First-principles data

Within r2SCAN meta-GGA, Cu5Au4Zn (C2/m) is found to have a density of states at the Fermi level with spin-orbit coupling of 0.30 per eV per atom. Tm2Os3Ga10 (P4/mbm) was studied in r2SCAN meta-GGA, where its density of states at the Fermi level with spin-orbit coupling equals 0.18 per eV per atom. Within r2SCAN+rVV10, Zr2Te3Se (P-3m1) is found to have a density of states at the Fermi level with spin-orbit coupling of 0.17 per eV per atom. Within r2SCAN meta-GGA, Zr3Co2IrGa3 (P-62m) is found to have a density of states at the Fermi level with spin-orbit coupling of 0.60 per eV per atom.